DFT results

| Formula | Symmetry | Functional | Result |
|---|---|---|---|
| Fe2RuIr9 | P4/mmm | r²SCAN | electrons per atom (filled shells, Fe 3d) 6.5; band centre from the Fermi level (filled shells, Fe 3d) -3.58 eV; electrons per atom (filled shells, Ru 4d) 7.2; band centre from the Fermi level (filled shells, Ru 4d) -3.54 eV; electrons per atom (filled shells, Ir 5d) 7.9; band centre from the Fermi level (filled shells, Ir 5d) -3.65 eV |
| Rb₂NaInI₄ | P2/m | r2SCAN+rVV10 | electrons per atom (filled shells, Rb 4p) 6.0; band centre from the valence band top (filled shells, Rb 4p) -10.72 eV; electrons per atom (filled shells, In 5s) 2.0; band centre from the valence band top (filled shells, In 5s) -2.56 eV; electrons per atom (filled shells, In 5p) 1.0; electrons per atom (filled shells, I 5p) 5.6 |